At the rev-vdW-DF2 level, the band of the Si-O stretch of OH bonded to La and Si (2 modes per cell) at the reacting site before the step La-O-H* + Hf(NMe2)4 → La-O-Hf(NMe2)3* + HNMe2 (earlier: LaCp3 binds at O-H and loses Cp as CpH, then H2O replaces the grafted group's Cp with OH, releasing CpH (twice)) on α-cristobalite SiO2(101) with 4.9 single silanols per nm² (1.6 nm² cell) (remark: other bonds also changed, which the equation doesn't show) shows a mean length of the stretching bonds of 1.638 Å.